DFT results

[r2SCAN] undercoordinated As with two Ga neighbours and one As neighbour near the Al2O3/GaAs(001) interface with an As-terminated GaAs, 1.6 Å into the GaAs from interface 2, the lower As-terminated (001) face of GaAs against Al2O3, total charge 0, reaction: As-H → H in one of that atom's back bonds (remark: one path at one site in one model; the bonds that change differ from those named; the reactants have a lower arrangement; only H's modes are counted; not checked against measurements): ZPE(TS) − ZPE(initial state), H isotope = -0.074 eV, change in forward barrier height due to zero-point energy, deuterated = -0.053 eV, zero-point contribution to the barrier of the back reaction with hydrogen = -0.085 eV, zero-point energy correction to the reverse barrier for deuterium = -0.060 eV, ΔE_ZPE (reaction, H) = 0.011 eV, reaction-energy shift from zero-point motion for ²H = 0.008 eV
[r2SCAN] an O vacancy near the interface of monoclinic HfO2(001) on amorphous SiO2, 0.8 Å into the monoclinic HfO2 from interface 2, total charge +2, reaction: H in the O vacancy + H on a nearby anion → the vacancy + H2 (remark: one path at one site in one model; only H's modes are counted; not checked against measurements): ZPE(TS) − ZPE(initial state), H isotope = -0.103 eV, change in forward barrier height due to zero-point energy, deuterated = -0.073 eV, zero-point contribution to the barrier of the back reaction with hydrogen = -0.029 eV, zero-point energy correction to the reverse barrier for deuterium = -0.020 eV, ΔE_ZPE (reaction, H) = -0.074 eV, reaction-energy shift from zero-point motion for ²H = -0.053 eV
[r2SCAN] a Ge dangling bond (backed by three Ge) near the interface of GeO2 on Ge(001), 0.9 Å into the Ge from interface 1, total charge 0, reaction: Ge• + H2O → Ge-OH + H (remark: one path at one site in one model; the bonds that change differ from those named; the released atom ends up bonded, not free; may include a change elsewhere in the stack; only H's modes are counted; not checked against measurements): ZPE(TS) − ZPE(initial state), H isotope = -0.219 eV, change in forward barrier height due to zero-point energy, deuterated = -0.155 eV, zero-point contribution to the barrier of the back reaction with hydrogen = -0.114 eV, zero-point energy correction to the reverse barrier for deuterium = -0.080 eV, ΔE_ZPE (reaction, H) = -0.106 eV, reaction-energy shift from zero-point motion for ²H = -0.075 eV